At the DFT (PBEsol) level, vanadium dioxide (VO2) (I4_1/amd) shows a magnetic moment per atom of 0.33 μB per atom. At the GW (G0W0 from HSE06) level, SbAs3Se6 (P2_1/m) shows a theoretical bandgap energy of 1.03 eV. At the SevenNet-l3i5 (machine-learned potential) level, CoPd3Ni4 (P4/mmm) shows an arithmetic mean of the Voigt and Reuss shear moduli of 57.30 GPa, an isotropic Young's modulus in the Voigt–Reuss–Hill (VRH) scheme of 156.2 GPa, a single-crystal elastic constant C11 of 287.5 GPa, a single-crystal elastic constant C12 of 109.4 GPa, a single-crystal elastic constant C13 of 177.6 GPa and a single-crystal elastic constant C33 of 213.3 GPa. At the AM05 level, Ba2Y2O4IBr (P4mm) shows a theoretical minimum direct energy gap of 2.850 eV. At the SCAN level, Mg2Zn2S2TeSe (Pm) (remark: doubtful: it includes the strain energy of another functional's geometry) shows an enthalpy of formation of -1.07 eV/atom. According to HSE06 hybrid DFT, the titanium chromium nitride Ti4CrN4 (I4/m) has an electronic DOS in a window of about ±0.2 eV centered on the Fermi energy of 0.353 states/eV per atom, an electron spin polarization in an energy window around E_F of -9.46 % and a maximum spin magnetic moment on a single atom of 2.699 Bohr magnetons. According to r2SCAN meta-GGA, Sn3Ge5Si6 (Cm) has a cell volume per atom of 23.7 Å^3/atom. According to PET-OMAD-S (machine-learned potential), K2Ba2SbBi (P4mm) has an enthalpy of formation of -0.66 eV/atom. At the r2SCAN+rVV10 level, Cd4Bi2O (I4/mmm) shows an electronic DOS in a window of about ±0.2 eV centered on the Fermi energy of 0.263 states/eV per atom. At the r2SCAN meta-GGA level, Hf2Zr2Pt3Au (P1) shows an enthalpy of formation of -0.85 eV/atom. At the DFT (PBEsol) level, LaY3Co2In2 (Cm) (+2% biaxial strain in the (001) plane) shows an electronic DOS in a window of about ±0.2 eV centered on the Fermi energy of 0.708 states/eV per atom, a strain-induced change in total energy of 5.519 meV per atom and a ⟨σ_∥⟩ (tension positive) of 1.937 GPa. At the MACE-MPA-0 (machine-learned potential) level, Co2PdSiO4 (Fmm2) ((001) in-plane biaxial strain of -3%) shows a strain-induced change in total energy of 8.467 meV per atom and a ⟨σ_∥⟩ (tension positive) of -3.790 GPa. At the DFT (PBEsol) level, AlSc2InN4 (P2/m) shows a cell volume per atom of 10.9 Å^3/atom. According to DD-PBE0, CuPN2 (I-42d) (+1.6% biaxial strain in the (100) plane) has a theoretical minimum direct energy gap of 3.553 eV. At the vdW-DF-cx level, the rubidium lithium copper arsenide RbLiCuAs (P2_1/m) ((001) in-plane biaxial strain of +2%) shows a theoretical minimum direct energy gap of 0.915 eV. At the BEEF-vdW level, intermetallic TaRuCuPt (Pmmm) shows an electronic DOS in a window of about ±0.2 eV centered on the Fermi energy of 0.212 states/eV per atom and a Fermi-surface average of v_F of 4.692 10⁵ m/s.